| Compound | Symmetry | System | Method | Remark | Result | measured |
|---|---|---|---|---|---|---|
| YZnSn2 intermetallic | P4/nmm, No. 129 | - | DFT-r2SCAN | - | lowest optical phonon frequency at Γ (imaginary shown as negative) 50.40 cm^-1 | - |
| ZnPbHgSnS4 | Pmm2, No. 25 | - | SevenNet-l3i5 (machine-learned potential) | - | V/N 23.4 A^3/atom | - |
| hexagonal diamond Sn | P6_3/mmc, No. 194 | biaxially strained by -1% in the (0001) plane | SCAN | - | DOS within ~0.2 eV of E_F 0.056 states/eV per atom | - |
| AlB3N3Sb | R3m, No. 160 | using the AlB3N3As cell parameters | DFT-HSE06 | - | DOS within ~0.2 eV of E_F 0.126 states/eV per atom | - |
| ScInS2 (scandium indium sulfide) | R-3m, No. 166 | - | DFT (LDA) | - | calculated E_g 0.33 eV | - |
| ZnHfN2 (zinc hafnium nitride) | P3m1, No. 156 | - | MS0 | - | V/N 12.0 A^3/atom | - |
| SrCaMg3Ga intermetallic | R3m, No. 160 | - | rMS-RPBEl | - | V/N 28.5 A^3/atom | - |
| Hf4RhZn | P4/mmm | - | DFT-HSE06 | - | V/N 19.3 A^3/atom | - |
| Cd2Al3InO8 (cadmium aluminum indium oxide) | R-3m, No. 166 | - | DFT-HSE06 | - | V/N 11.2 A^3/atom | - |
| B3 BeSe | - | pressure: 5 GPa | AFQMC | - | bulk modulus B_0 98 GPa | BeSe (F-43m) at ambient pressure: bulk modulus 92.2 GPa |
| Rb2HgTe | Fm-3m | - | DFT-PBEsol | - | ΔH_f -0.72 eV/atom | - |
| VSi2 | Fm-3m | - | DFT-HSE06 | - | calculated E_g 0.00 eV | VSi2 (P6222): band gap 0 eV (a metal, no gap) |
| YLuGe2O7 | C2 | - | DD-r2SCANH | doubtful: the cells may differ in a second way, such as a distortion that only some of them made, so their differences needn't come from the stated change | calculated E_g 7.34 eV | - |
| MgAgScTe3 (magnesium silver scandium telluride) | Cm, No. 8 | - | DFT-r2SCAN | without LO-TO splitting | highest-frequency Γ mode without LO–TO splitting 255 cm^-1 | - |
| FeMoAl intermetallic | P-3m1, No. 164 | - | GAM | not the ground state | DOS within ~0.4 eV of E_F 0.750 states/eV per atom; near-E_F spin polarization 7.31 %; maximum zone-centre vibrational frequency of the computational cell 388.0 cm^-1; maximum local spin moment 2.478 μ_B; E_mix (ref. Fe2Al and Mo2Al, both P-3m1) 156.7 meV per atom | - |
| AgIn2SnBi intermetallic | P3m1, No. 156 | - | MACE-MPA-0 (machine-learned potential) | - | Voigt–Reuss–Hill shear modulus 7.92 GPa; polycrystalline Young's modulus (Hill) 22.28 GPa; c11 46.37 GPa; c12 35.55 GPa; c13 35.59 GPa; c33 55.27 GPa | - |
| Li3BrICl | Cc | +0.75% biaxial strain in the (100) plane | WC | - | calculated minimum direct energy gap 4.289 eV | - |
| Ta5Cr intermetallic | C2/m, No. 12 | - | DFT-HSE06 | - | θ_D from the mean sound velocity 228.1 K | - |
| PdNiAuIn intermetallic | Pmmm, No. 47 | biaxially strained by -3% in the (001) plane | HSE03 | - | lowest optical phonon frequency at Γ (imaginary shown as negative) 88.79 cm^-1 | - |
| Ca2SnSe3 (calcium tin selenide) | P-3m1, No. 164 | - | M11 | - | calculated E_g 5.94 eV | - |
| NaNbSe2 (sodium niobium selenide) | P6_3/mmc, No. 194 | - | DFT-PBEsol | - | bulk modulus B_0 68 GPa | - |
| MgCoNi2C (magnesium cobalt nickel carbide) | P4/mmm, No. 123 | - | DFT-r2SCAN | - | calculated E_g 0.00 eV | - |
| Ag5Pt intermetallic | Cmmm, No. 65 | using the Rh5Pt cell parameters | DFT-PBEsol | without LO-TO splitting | highest-frequency Γ mode without LO–TO splitting 273 cm^-1 | - |
| BaSrTa2O6 | P4/mmm | +1.2% shear strain between [001] and [110] | DFT-PBEsol | - | DOS within ~0.2 eV of E_F 0.237 states/eV per atom; energy relative to the unstrained structure 0.335 meV per atom; shear stress component 0.702 GPa | - |
| Rb2SrMgBi2 intermetallic | P-4m2, No. 115 | using the Cs2SrMgBi2 cell parameters | DFT-HSE06 | - | calculated E_g 0.81 eV | - |
| TiCu2Ga intermetallic | P4/mmm, No. 123 | - | DFT-HSE06 | doubtful: it relaxed to a cell whose proportions differ from the given one's by over 8% | DOS within ~0.2 eV of E_F 0.690 states/eV per atom; ⟨v_F⟩ 3.905 10⁵ m/s; Voigt–Reuss–Hill shear modulus 45.09 GPa; polycrystalline Young's modulus (Hill) 120.4 GPa; c11 157.3 GPa; c12 130.9 GPa | - |
| Pb2NiF6 (lead nickel fluoride) | P-3, No. 147 | - | rVV10 | - | lowest optical phonon frequency at Γ (imaginary shown as negative) 49.96 cm^-1 | - |
| TaNb2Au6 | R-3m | at 8 GPa | r2SCAN+SOC | - | V/N 16.5 A^3/atom | - |
| InGaY4As6 (indium gallium yttrium arsenide) | Cm, No. 8 | - | DFT (LDA) | - | calculated E_g 0.00 eV | - |
| CrCo3 | Pm-3m | on the lattice of CrPd3 | OFR2 | - | net magnetic moment μ 1.27 Bohr magnetons per atom | - |
| Li2TiO3 | Cmmm | - | SevenNet-0+D3(BJ) (machine-learned potential) | - | lowest optical phonon frequency at Γ (imaginary shown as negative) -131.4 cm^-1 | - |
| MgZn4Se2STe2 | Cm, No. 8 | - | HISS+SOC | - | electron effective mass m* 0.17 mₑ | - |